DFT results

vdW-DF-cx gives a Ga2Mg6Mn(10-10) slab (space group P-62m) (film thickness 13.9 Å) (remark: not the ground state; doubtful) a spin polarization ratio near the Fermi energy of -38.96 %.
GGA-PBEsol gives the point defect Va_La[0] in La2O6W (space group P21/c) (pure-element reservoirs, 36-atom supercell) an energy of formation of 12.71 eV.
DFT-LDA predicts that Be3HgSe4 (space group P-43m) has a ΔH_mix relative to HgSe (F-43m) and BeSe (F-43m) of 81.89 meV/atom.
r²SCAN gives Sc6Te2Se (space group C2/m) an average nearest-neighbor distance around Te (CN = 9) of 3.054 Å.
HSE gives the (110) surface of Rh5AgIn4 (space group P4/mmm) (9.0 Å film) (remark: doubtful: it includes the strain energy of another functional's geometry) an E_surf of 1.42 J/m².
DFT-LDA gives a MoTiV2(110) slab (space group F-43m) (film thickness 4.3 Å) a mean density of states in a window of roughly ±0.2 eV centred on EF of 1.782 states/eV per atom.
GGA-PBEsol predicts that FeIrRhSc (space group F-43m) has a theoretical energy band gap of 0.00 eV.
rVV10 gives the point defect K_V (9-fold site) in β-O5V2 (space group P21/m) (substitution level 1/8) a total spin moment ms of the cell of 1.996 μB and a largest local magnetic moment (spin contribution) of 0.617 μB.
r²SCAN gives LiNaPo2S2Se2 (space group F222) a V/N of 24.7 Å^3/atom.
GGA-PBEsol gives PtBi2 (space group Pnnm) (remark: without LO-TO splitting) a maximum zone-center phonon frequency (no LO-TO splitting) of 152 cm^-1.
N12 predicts that the point defect Pt_Au in auricupride (AuCu3) (substitution level 1/8) has a mean density of states in a window of roughly ±0.4 eV centred on EF of 0.261 states/eV per atom.
HSE gives CdLiRbS2 (space group C2/m) a V/N of 26.1 Å^3/atom.
vdW-DF-C09 predicts that Fe3Nb2Zn3Zr4 (space group C2/m) has a mean density of states in a window of roughly ±0.4 eV centred on EF of 0.772 states/eV per atom, a spin polarization ratio near the Fermi energy of 21.52 % and a largest local magnetic moment (spin contribution) of 1.242 μB.
BEEF-vdW gives Li substituting for Ni in MoNiAl10 (space group R-3) (1 in 4) a mean density of states in a window of roughly ±0.4 eV centred on EF of 0.478 states/eV per atom.
r²SCAN+rVV10 predicts that Mg3Y3Ir2Zn (space group P31m) has a mean density of states in a window of roughly ±0.4 eV centred on EF of 0.598 states/eV per atom.
GGA-PBEsol gives Cl6Cs2Sn (space group P-3m1) an elastic constant C33 of 14.00 GPa, an elastic constant C44 of 1.64 GPa, a νH of 0.309, a vL (polycrystal) of 2.140 km/s, a transverse wave speed cT in a polycrystalline solid of 1.125 km/s and a ΘD (elastic) of 119.7 K.
vdW-DF2 gives the point defect Va_N[0] in HfN2Zr (space group Pmmn) (simulation box of 32 atoms) a mean density of states in a window of roughly ±0.4 eV centred on EF of 0.314 states/eV per atom.
Stillinger-Weber (force field) gives Cd4SSeTe2 (space group I-4) a transverse wave speed cT in a polycrystalline solid of 2.136 km/s and a ΘD (elastic) of 228.2 K.
EV93 predicts that an arsenopyrite-type AsFeTe(110) slab (film thickness 8.2 Å) has a workfunction of 4.26 eV.
PET-OMat-S (machine-learned potential) gives an Al2Fe3Ga(110) slab (space group P4/mmm) (film thickness 8.1 Å) an E_surf of 1.54 J/m².
HSE03 gives Mo3PdRh5Zr9 (space group P-31m) (middle dopant pair) (remark: doubtful: it includes the strain energy of another functional's geometry) a pairwise interaction energy ΔE_int (positive = repulsive) of -0.246 eV.
HSE predicts that Co2Fe5Rh (space group I4/mmm) (remark: doubtful: it includes the strain energy of another functional's geometry) has a ΔH_mix relative to Fe5Rh3 (Im-3m) and Fe5Co3 (Im-3m) of 8.480 meV/atom.
r²SCAN+rVV10 predicts that CaClFeO2 (space group C2/m) (remark: not the ground state) has a largest local magnetic moment (spin contribution) of 3.924 μB.
HSE predicts that an AuNbRu(100) slab (space group Cmcm) (film thickness 6.1 Å) has a theoretical energy band gap of 0.00 eV.
SCAN+rVV10 predicts that the point defect Se_O (3-fold site) in Bi2NaO6Ru (space group R3) (substitution level 1/18) (remark: doubtful: it includes the strain energy of another functional's geometry) has a ΔE_sub of 3.02 eV.
rSCAN gives SrIr2SnSb (space group P4/nmm) (remark: doubtful: it includes the strain energy of another functional's geometry) a formation energy from the elements of -0.58 eV atom⁻¹.
HISS gives Fe5Ag3PtNi (space group Pmm2) a mean density of states in a window of roughly ±0.4 eV centred on EF of 0.308 states/eV per atom, a spin polarization ratio near the Fermi energy of -38.66 % and a largest local magnetic moment (spin contribution) of 3.384 μB.
LAK predicts that Al5Co2 (space group P63/mmc) has a mean density of states in a window of roughly ±0.4 eV centred on EF of 0.250 states/eV per atom.
r²SCAN predicts that Zn substituting for Cd (next to 3 S and 3 Se) in PbCd4S3Se2 (space group C2/m) (1 in 12) has a ΔE_sub of 0.29 eV.
r²SCAN+D3(BJ)+SOC predicts that the point defect C_i[0] in Ba8Pt4Sr (space group P-1) (simulation box of 26 atoms) has a mean density of states in a window of roughly ±0.4 eV centred on EF of 0.638 states/eV per atom.
MACE-MPA-0 (machine-learned potential) predicts that NbFe4B2 (space group Cmmm) (remark: doubtful: it relaxed to a cell whose proportions differ from the given one's by over 8%) has a formation energy from the elements of -0.31 eV atom⁻¹.
r²SCAN+D3(BJ) predicts that a 2D sheet of PtSSe (space group P-3m1) (thickness of 4 layers) has a cleavage energy of 0.49 J/m².